DFT results

baddeleyite (zirconia), scandium-carbon pair (Sc_Zr–C_O), charge +1, spin 1, on the O site with 3 Zr at a mean 2.09 Å, about C1 symmetry, nucleus: Zr with 6 O at 2.04 to 2.33 Å and 1 C at 2.46 Å, 2.46 Å from the atom with the most spin; DD-PBE0 on HSE06 geometries (remark: the isotropic part lacks core polarization); Zr-91 spin-dipolar hyperfine constant A_dip (A∥ = A_iso + 2A_dip): -5.35 MHz
cubic diamond (carbon), substitutional zirconium atom (Zr_C), charge -1, spin 1/2, about D2d symmetry, nucleus: Zr with 12 C at 1.93 to 2.60 Å, part of the defect and with the most spin; DD-PBE0 on HSE06 geometries (remark: hardly checked against measurements for such a metal; the orbital term is left out, and may be large; the isotropic part lacks core polarization); Zr-91 spin-dipolar hyperfine constant A_dip (A∥ = A_iso + 2A_dip): 14.4 MHz
monoclinic hafnium oxide, zirconium-zirconium pair (Zr_Hf–Zr_Hf), charge -1, spin 1/2, about C1 symmetry, nucleus: Zr with 7 O at 2.10 to 2.27 Å, part of the defect, 3.29 Å from the atom with the most spin; r2SCAN on HSE06 geometries (remark: hardly checked against measurements for such a metal; the orbital term is left out, and may be large; the isotropic part lacks core polarization; in a test radical the isotropic part was over 25% off the all-electron value); Zr-91 spin-dipolar hyperfine constant A_dip (A∥ = A_iso + 2A_dip): -8.80 MHz
ZrSiO4 in I41/amd, P on Si's site next to a vacancy of Zr, charge 0, spin 1/2, about C1 symmetry, nucleus: Zr with 8 O at 2.12 to 2.28 Å, 4.22 Å from the atom with the most spin; hybrid DFT (HSE06) (remark: this charge is never the stable one; the isotropic part lacks core polarization); Zr-91 spin-dipolar hyperfine constant A_dip (A∥ = A_iso + 2A_dip): -0.15 MHz
ordered Hf0.5Zr0.5O2 in No. 7, cobalt atom occupying a hafnium lattice site (Co_Hf), polar orthorhombic phase, Hf and Zr in alternate (001) planes, charge -3, spin 1, about C1 symmetry, nucleus: Zr with 7 O at 1.97 to 2.29 Å, 3.15 Å from the atom with the most spin; PBEsol on HSE06 geometries (remark: hardly checked against measurements for such a metal; the isotropic part lacks core polarization); Zr-91 spin-dipolar hyperfine constant A_dip (A∥ = A_iso + 2A_dip): 0.88 MHz
hexagonal lanthanum oxide in No. 164, zirconium-nitrogen pair (Zr_La–N_O), charge +3, spin 1/2, on the O site with 4 La at a mean 2.39 Å, about C1 symmetry, nucleus: Zr with 5 O at 2.08 to 2.17 Å and 1 N at 2.25 Å, part of the defect, 2.25 Å from the atom with the most spin; r2SCAN on HSE06 geometries (remark: the isotropic part lacks core polarization; in a test radical the isotropic part was over 25% off the all-electron value); Zr-91 spin-dipolar hyperfine constant A_dip (A∥ = A_iso + 2A_dip): -1.73 MHz
bixbyite indium oxide in No. 206, zirconium-magnesium pair (Zr_In–Mg_In), charge +1, spin 1/2, on the In site with 6 O at a mean 2.18 Å and the In site with 6 O at a mean 2.19 Å, about C1 symmetry, nucleus: Zr with 6 O at 2.05 to 2.20 Å, part of the defect, 4.98 Å from the atom with the most spin; PBEsol on HSE06 geometries (remark: the isotropic part lacks core polarization); Zr-91 spin-dipolar hyperfine constant A_dip (A∥ = A_iso + 2A_dip): -0.09 MHz
cubic Y2O3 in Ia-3, Ge on Y's site next to Zr on Y's site, charge +1, spin 1/2, on the Y site with 6 O at a mean 2.28 Å and the Y site with 6 O at a mean 2.28 Å, about C1 symmetry, nucleus: Zr with 6 O at 2.00 to 2.21 Å, part of the defect, 3.87 Å from the atom with the most spin; r2SCAN on HSE06 geometries (remark: this charge is never the stable one; the isotropic part lacks core polarization; in a test radical the isotropic part was over 25% off the all-electron value); Zr-91 spin-dipolar hyperfine constant A_dip (A∥ = A_iso + 2A_dip): 0.23 MHz